{"compound": "Ba4O3", "space_group": "R-3m", "method": "anisotropic Eliashberg theory in r2SCAN", "superconducting transition temperature from anisotropic Eliashberg theory in r2SCAN, including any correction for spin-orbit coupling [K]": 0.1}
{"compound": "B19 MoRh", "method": "anisotropic Eliashberg theory in r2SCAN", "superconducting transition temperature from anisotropic Eliashberg theory in r2SCAN, including any correction for spin-orbit coupling [K]": 4.9}
{"compound": "CuSY2", "space_group": "Cmcm, orthorhombic", "method": "anisotropic Eliashberg theory in r2SCAN", "superconducting transition temperature from anisotropic Eliashberg theory in r2SCAN, including any correction for spin-orbit coupling [K]": 0.1}
{"compound": "BaGa3Rh2", "space_group": "Cmcm, orthorhombic", "method": "anisotropic Eliashberg theory in r2SCAN", "superconducting transition temperature from anisotropic Eliashberg theory in r2SCAN, including any correction for spin-orbit coupling [K]": 0.3}
{"compound": "Al4NiZn", "space_group": "I41/amd, tetragonal", "method": "anisotropic Eliashberg theory in r2SCAN", "superconducting transition temperature from anisotropic Eliashberg theory in r2SCAN, including any correction for spin-orbit coupling [K]": 0.0}
{"compound": "BGaNb4", "space_group": "Cmcm, orthorhombic", "system": "spin-orbit: if heavy", "method": "anisotropic Eliashberg theory in r2SCAN", "superconducting transition temperature from anisotropic Eliashberg theory in r2SCAN, including any correction for spin-orbit coupling [K]": 1.0}
{"compound": "MgCu2-type Al2La", "method": "anisotropic Eliashberg theory in r2SCAN", "superconducting transition temperature from anisotropic Eliashberg theory in r2SCAN, including any correction for spin-orbit coupling [K]": 3.2}
{"compound": "N5ScTi4", "space_group": "C2/m, monoclinic", "system": "spin-orbit: if heavy", "method": "anisotropic Eliashberg theory in r2SCAN", "superconducting transition temperature from anisotropic Eliashberg theory in r2SCAN, including any correction for spin-orbit coupling [K]": 6.3}